[rev-vdW-DF2] AlH3(N(CH3)3) adsorbed on Al/Ir-terminated IrAl(110) precovered with 9.8 F per nm², 1.02 nm² surface supercell (remark: the surface itself rearranges; a bond is so stretched that an adsorbate may be little more than its pieces; the layer rearranges into a lower form than its reference; it may split as it lands; the layer has a lower arrangement that the search missed; the search may have missed a lower arrangement of the layer; may include a further rebuilding of the surface): shortest bond from adsorbate Al to surface Ir = 2.52 Å, shortest bond from adsorbate Al to surface Al = 2.75 Å, shortest bond from adsorbate H to surface Ir = 1.64 Å, shortest bond from adsorbate H to surface Al = 1.76 Å, Al-N bond length within the adsorbate = 2.01 Å, longest C-N bond length within the adsorbate = 1.50 Å